Calculated properties

| Formula | Case | Method | Remark | Result |
|---|---|---|---|---|
| AlN(10-10) with all top-layer Al and N atoms singly terminated by OH and H, respectively | etch step *Al + *NH + HCl(g) + H2O(g) → *Al-Cl + *NH-H + H2O(g) (HCl splitting its H-Cl bond over Al and NH, with H2O as the proton's relay), A_cell = 0.93 nm² | RPBE//r2SCAN+rVV10 | not checked against measurements; the surface is metastable, as it has a lower form | total adsorption energy of the two co-adsorbed reactants (negative for exothermic adsorption) -0.14 eV; energy of the separated products relative to the separated reactants 2.33 eV; energy of the adsorbed products relative to the separated reactants 2.29 eV |
| β-Si3N4(0001) with 6.0 × 10¹⁴ NH2/cm² and 6.0 × 10¹⁴ NH/cm² | etch step (*N)2(*NH)Si(CH3) + HF(g) + H2O(g) → (*N)2(*NH)SiF + CH4(g) + H2O(g) (HF replacing CH3, with H2O as the proton's relay), A_cell = 1.50 nm² | HSE06-D3(BJ)//r2SCAN+rVV10 with a CCSD(T) cluster correction | not checked against measurements; a proton is already shared or passed in the adsorbed state | total adsorption energy of the two co-adsorbed reactants (negative for exothermic adsorption) -1.10 eV |